First-principles data

1. KPdPSe4 (No. 140): r²SCAN+rVV10 band centre from the valence band top (filled shells, Se 4p) -2.64 eV
2. Rb2TlBaBr5 (No. 36): r²SCAN+rVV10 band centre from the valence band top (filled shells, Ba 5p) -12.26 eV, electrons per atom (filled shells, Br 4p) 5.7, band centre from the valence band top (filled shells, Br 4p) -2.01 eV
3. layered double perovskite Cs4Bi2MnCl12: r²SCAN+U+rVV10 band centre from the valence band top (filled shells, Mn 3d) -2.98 eV, electrons per atom (filled shells, Cl 3p) 5.6, band centre from the valence band top (filled shells, Cl 3p) -2.18 eV
4. In5Ti2Cl12 (No. 12): r²SCAN+U+rVV10 band centre from the valence band top (filled shells, Cl 3p) -4.36 eV
5. CsCeIn2Cl6 (R3): r²SCAN+U band centre from the valence band top (filled shells, In 5s) -2.47 eV, electrons per atom (filled shells, In 5p) 0.7, electrons per atom (filled shells, Cl 3p) 5.5, band centre from the valence band top (filled shells, Cl 3p) -2.95 eV
6. Cs2NaCmI6 (No. 225): r²SCAN+rVV10 band centre from the valence band top (filled shells, I 5p) -1.15 eV
7. TlRuCl6 (No. 15): r²SCAN+rVV10 band centre from the valence band top (filled shells, Cl 3p) -2.55 eV
8. Tl2ZnGeTe4 (No. 121): r²SCAN+rVV10 band centre from the valence band top (filled shells, Ge 4s) -9.28 eV, electrons per atom (filled shells, Ge 4p) 2.5, electrons per atom (filled shells, Te 5s) 1.8, band centre from the valence band top (filled shells, Te 5s) -10.82 eV, electrons per atom (filled shells, Te 5p) 4.4, band centre from the valence band top (filled shells, Te 5p) -2.23 eV
9. Rb2Tl2SnBr6 (No. 12): r²SCAN+rVV10 band centre from the valence band top (filled shells, Sn 5s) -4.91 eV, electrons per atom (filled shells, Sn 5p) 1.4, electrons per atom (filled shells, Br 4p) 5.5, band centre from the valence band top (filled shells, Br 4p) -2.03 eV
10. Ba3InSb3 (No. 64): r²SCAN+rVV10 band centre from the valence band top (filled shells, Sb 5s) -8.34 eV, electrons per atom (filled shells, Sb 5p) 4.5, band centre from the valence band top (filled shells, Sb 5p) -1.31 eV
11. Ag3InS3 (P21/c): r²SCAN band centre from the valence band top (filled shells, S 3p) -2.93 eV
12. Rb3Pb2SnCl9 (No. 164): r²SCAN+rVV10 band centre from the valence band top (filled shells, Sn 5s) -5.40 eV, electrons per atom (filled shells, Sn 5p) 1.4, electrons per atom (filled shells, Cl 3p) 5.6, band centre from the valence band top (filled shells, Cl 3p) -3.65 eV
13. Cs2NaYbCl6 (Fm-3m): r²SCAN+rVV10 band centre from the valence band top (filled shells, Cl 3p) -1.07 eV
14. ZnGa2Te4 (P-42m): r²SCAN+rVV10 band centre from the valence band top (filled shells, Te 5s) -10.95 eV, electrons per atom (filled shells, Te 5p) 4.4, band centre from the valence band top (filled shells, Te 5p) -2.41 eV
15. TmAgTe2 (P-421m): r²SCAN+rVV10 band centre from the valence band top (filled shells, Te 5p) -2.75 eV
16. TlSrZnBr5 (No. 15): r²SCAN+rVV10 band centre from the valence band top (filled shells, Br 4p) -1.25 eV